First-principles data

Ba2AuScO4 (No. 123)
functional: DFT-r2SCAN
formation energy from the elements: -2.8 eV per atom

Co2AlSi (No. 225)
functional: DFT-r2SCAN
formation energy from the elements: -0.5 eV per atom

GaPaI6 (No. 12)
functional: r²SCAN+rVV10
formation energy from the elements: -0.9 eV per atom

ordered KBr0.75Cl0.25 (No. 65)
functional: r²SCAN+rVV10
formation energy from the elements: -2.1 eV per atom

Fr2TcF6 (P-3m1)
functional: DFT-r2SCAN
formation energy from the elements: -2.8 eV per atom

Hf2FePd9 (No. 123)
functional: DFT-r2SCAN
formation energy from the elements: -0.6 eV per atom

Fe5Pt6Ga (Immm)
functional: DFT-r2SCAN
formation energy from the elements: -0.4 eV per atom

BaAgScF6 (P-31c)
functional: DFT-r2SCAN
formation energy from the elements: -3.5 eV per atom

Cu2VBr6 (No. 15)
functional: r²SCAN+U+rVV10
formation energy from the elements: -0.6 eV per atom

Cu2FeGa (No. 123)
functional: DFT-r2SCAN
formation energy from the elements: 0.0 eV per atom

Ra2NiCl6 (Fm-3m)
functional: r²SCAN+U+rVV10
formation energy from the elements: -2.3 eV per atom

MgIn5S8 (No. 216)
functional: DFT-r2SCAN
formation energy from the elements: -0.9 eV per atom

C6H6N4O8 (No. 2)
functional: r²SCAN+rVV10
formation energy from the elements: -0.3 eV per atom

magnesium monoxide (No. 72)
functional: DFT-r2SCAN
formation energy from the elements: -2.9 eV per atom
measured: MgO (Fm-3m): formation enthalpy -601.7 kJ/mol (298 K, coarse-crystalline)

Sc5Co2PdIn2 (P4/mbm)
functional: DFT-r2SCAN
formation energy from the elements: -0.4 eV per atom

V5Rh4Pt (No. 123)
functional: DFT-r2SCAN
formation energy from the elements: -0.4 eV per atom